Computed values

crystal, symmetry, system, functional, remark, formation enthalpy [eV/atom], lab value
AgAl0.267Ga0.733O2, #166, randomly mixed alloy, r²SCAN, -, -1.62, -
LaCo2AsN, #63, -, r²SCAN, -, -0.74, -
Fe(SO4)F (iron fluorosulfate), #15, -, r2SCAN+U, -, -1.81, -
Sr2Sn(Se4)(OH)6·6H2O, P-1, -, r2SCAN+rVV10, -, -1.28, -
GeSi3O8, #154, -, r²SCAN, -, -2.70, -
BaTe2F10, C2/c, -, r2SCAN+rVV10, -, -2.80, -
Ca2FeAlPO3, #129, -, r²SCAN, -, -2.52, -
Cu2Cd0.917Zn0.083GeSe4, #121, randomly mixed alloy, r²SCAN, -, -0.42, -
Sn4P3, R-3m, -, r²SCAN, -, -0.01, -
HfSe1.778S0.222, #164, randomly mixed alloy, r2SCAN+rVV10, -, -1.57, -
strontium vanadium oxide Sr4V2O9, #165, -, r²SCAN, -, -2.87, -
AgGa0.5Al0.5O2, R-3m, random alloy, r²SCAN, -, -1.80, -
ZnBrCl, Pmm2, -, r2SCAN+rVV10, -, -1.21, -
strontium cobalt tantalum oxide Sr2CoTaO6, #225, -, r²SCAN, -, -2.83, -
Au0.5W0.5, #229, randomly mixed alloy, r²SCAN, "The cell didn't keep the structure that is given, since its atoms lie 0.37 Å (rms) from their sites and it was strained by 9%, so its values are those of a distorted form", 0.44, -
Mo3Si0.75Ga0.25, #223, randomly mixed alloy, r²SCAN, -, -0.30, -
zinc-blende beryllium sulfide, #216, -, r²SCAN, -, -1.22, "formation enthalpy = -55.8 kcal/mol, or -1.21 eV/atom (298 K)"
Mg0.5Zn0.5GeP2, #122, randomly mixed alloy, r²SCAN, -, -0.33, -
manganese vanadium telluride Mn3VTe8, #166, -, r2SCAN+rVV10, -, -0.41, -
V2S3 (vanadium(III) sulfide), #11, -, r²SCAN, -, -1.22, -
Co0.25Fe0.75B, Pnma, random alloy, r²SCAN, -, -0.23, -
pyrochlore Mn2In2O7, -, -, r2SCAN+U, -, -1.91, -
AlZr4N3, P63/mmc, -, r²SCAN, -, -1.58, -
AgSeS2O8, C2/m, -, r2SCAN+rVV10, -, -0.95, -